Calculated properties

## Ni<sub>9</sub>S<sub>8</sub> in Fm-3m, No. 225
r2SCAN results
Ni-3d N(E<sub>F</sub>) per eV per Ni atom: 0.83
S-3p N(E<sub>F</sub>) per eV per S atom: 0.57

## Y2Rh5Sb3 in Cmc21
r2SCAN results
Y-4d N(E<sub>F</sub>) per eV per Y atom: 0.61
Rh-4d N(E<sub>F</sub>) per eV per Rh atom: 0.65
Sb-5s N(E<sub>F</sub>) per eV per Sb atom: 0.031
Sb-5p N(E<sub>F</sub>) per eV per Sb atom: 0.38

## Mn<sub>3</sub>CrTe<sub>4</sub> in P-3m1, No. 164
r2SCAN results
Mn-3d N(E<sub>F</sub>) per eV per Mn atom: 0.24
Cr-3d N(E<sub>F</sub>) per eV per Cr atom: 1.85
Te-5s N(E<sub>F</sub>) per eV per Te atom: 0.035
Te-5p N(E<sub>F</sub>) per eV per Te atom: 0.27

## ScAg<sub>8</sub> in I4/mmm, No. 139
r2SCAN results
Sc-3d N(E<sub>F</sub>) per eV per Sc atom: 1.22
Ag-4d N(E<sub>F</sub>) per eV per Ag atom: 0.051

## YNiAl in Pnma, No. 62
r2SCAN results
Y-4d N(E<sub>F</sub>) per eV per Y atom: 0.55
Ni-3d N(E<sub>F</sub>) per eV per Ni atom: 0.30
Al-3p N(E<sub>F</sub>) per eV per Al atom: 0.42

## La<sub>4</sub>Co<sub>3</sub>C<sub>5</sub> in C2/m, No. 12
r2SCAN results
La-5d N(E<sub>F</sub>) per eV per La atom: 0.55
La-4f N(E<sub>F</sub>) per eV per La atom: 0.069
Co-3d N(E<sub>F</sub>) per eV per Co atom: 0.68
C-2p N(E<sub>F</sub>) per eV per C atom: 0.16

## ZrRhP in Pnma, No. 62
r2SCAN results
Zr-4d N(E<sub>F</sub>) per eV per Zr atom: 0.096
Rh-4d N(E<sub>F</sub>) per eV per Rh atom: 0.097
P-3p N(E<sub>F</sub>) per eV per P atom: 0.027

## Ni<sub>4</sub>GeSb in Cmcm, No. 63
r2SCAN results
Ni-3d N(E<sub>F</sub>) per eV per Ni atom: 0.66
Ge-4s N(E<sub>F</sub>) per eV per Ge atom: 0.036
Ge-4p N(E<sub>F</sub>) per eV per Ge atom: 0.37
Sb-5s N(E<sub>F</sub>) per eV per Sb atom: 0.052
Sb-5p N(E<sub>F</sub>) per eV per Sb atom: 0.34

## Mg<sub>3</sub>FeO<sub>6</sub> in R-3, No. 148
r2SCAN+U results
Fe-3d N(E<sub>F</sub>) per eV per Fe atom: 0.042
O-2p N(E<sub>F</sub>) per eV per O atom: 0.92

## Mn<sub>3</sub>Al<sub>4</sub>Si<sub>2</sub> in C2, No. 5
r2SCAN results
Mn-3d N(E<sub>F</sub>) per eV per Mn atom: 0.97
Al-3p N(E<sub>F</sub>) per eV per Al atom: 0.10
Si-3p N(E<sub>F</sub>) per eV per Si atom: 0.067

## ordered CrAs<sub>0.75</sub>P<sub>0.25</sub> in Pmm2, No. 25
r2SCAN results
Cr-3d N(E<sub>F</sub>) per eV per Cr atom: 0.48
As-4s N(E<sub>F</sub>) per eV per As atom: 0.012
As-4p N(E<sub>F</sub>) per eV per As atom: 0.14
P-3p N(E<sub>F</sub>) per eV per P atom: 0.13

## HfPdPt<sub>6</sub> in P4/mmm, No. 123
r2SCAN results
Hf-5d N(E<sub>F</sub>) per eV per Hf atom: 0.16
Pd-4d N(E<sub>F</sub>) per eV per Pd atom: 0.59
Pt-5d N(E<sub>F</sub>) per eV per Pt atom: 0.94